compound  space group  method  result
B2Ir5Sc2Si  #127  DFT (r2SCAN)  N(EF) with SOC 0.25 per eV per atom; E_coh (SOC) 6.60 eV atom⁻¹
B3H12Li2Rb  #180  DFT (r2SCAN)  main component Vzz of the EFG tensor at Rb 2.46 ×10²¹ V/m²; ηQ(Rb) 0.71; magnitude of CQ(Rb) 7.93 MHz; Rb NQR frequency ν_NQR (highest line) 4.28 MHz; main component Vzz of the EFG tensor at Li -0.101 ×10²¹ V/m²; ηQ(Li) 0.86
palladium telluride Pd3Te4  #227  r2SCAN+rVV10  single-crystal elastic constant C11 104 GPa; single-crystal elastic constant C12 76.8 GPa; single-crystal elastic constant C44 17.4 GPa
CsInF4·2H2O  #15  DFT (r2SCAN)  single-crystal elastic constant C46 2.4 GPa